First-principles data

| formula | case | theory | remark | E_bind of Cl (isolated-atom reference, positive = stable against loss of the atom), same charge +1 with and without the atom [eV] | Cl binding energy (relative to the isolated atom, positive means bound) with the electron chemical potential at the VBM of In2O3 (bixbyite) [eV] | Cl binding energy E_b (free-atom reference, positive if bound, E_F at bixbyite In2O3 midgap) [eV] | energy released on binding a free Cl atom with the Fermi level at the bottom of the conduction band of bixbyite In2O3 [eV] |
|---|---|---|---|---|---|---|---|
| O vacancy with one extra Cl atom near the interface between (001)-oriented bixbyite In2O3 and an amorphous Al2O3 overlayer | located in bixbyite-type In2O3 at a distance of 4.7 Å from interface 1 | HSE06 | one site in one model; not checked against measurements | 2.63 | 0.03 | 1.33 | 2.63 |